DFT results

Crystal, Case, Functional, Remark, Gain in potential energy (at 109.2 fs) [eV], Gain in potential energy (at 148.2 fs) [eV], Gain in potential energy (at 205 fs) [eV], Gain in potential energy (at 245.8 fs) [eV], Gain in potential energy (at 269.8 fs) [eV], Gain in potential energy (at 329.8 fs) [eV]
pristine Si(100) in the p(2×2) asymmetric-dimer structure, "one impact of a neutral 5 eV Cl atom, normal impact on a slab at 0 K, aimed 0.1 Å away from the topmost Si, with a top Si atom 0.10 Å off the incident axis and another Si, 1.4 Å deep, 1.82 Å off it, signed depth from the topmost host atom, negative outward", r2SCAN molecular dynamics, "one trajectory, not a mean", 1.82, 2.59, 0.44, -0.19, -0.53, 0.07